Task: estimate the rev-vdW-DF2 result for a neutral Ga-on-Mo antisite in MoNi9Ga2 (P4/mmm) (48-atom cell, from the pure elements) (remark: doubtful: it includes the strain energy of another functional's geometry).
Answer: defect formation energy -0.99 eV

Task: estimate the MACE-MPA-0 (machine-learned potential) result for a neutral O vacancy (site 3 of 3) in MgY2ZrO6 (P21/c) (40-atom cell, from the pure elements).
Answer: defect formation energy 6.16 eV